First-principles data

At the r2SCAN+rVV10 level, the etch step (*O)SiF3 + CF4(g) → *OCF3 + SiF4(g) (CF4 breaking the last Si-O back bond; once the site has reacted with 2 HF) on amorphous SiO2 with 4.1 OH per nm² (at the Si that starts bonded to F at 1.56, F at 1.57, F at 1.57 and O at 1.60 Å, whose 1.60 Å bond breaks, 1.45 nm² cell) (remark: one patch of a glass that a learned potential made; one site of one small amorphous model; the surface is metastable, as it has a lower form; charges from the smooth valence density) shows an atoms-in-molecules charge on the reacting silicon atom in the transition structure of 3.30 e, an atoms-in-molecules charge on the reacting oxygen atom in the transition structure of -1.59 e, an atoms-in-molecules charge on the reacting carbon atom in the transition structure of 2.66 e and an atoms-in-molecules charge on the reacting fluorine atom in the transition structure of -0.82 e.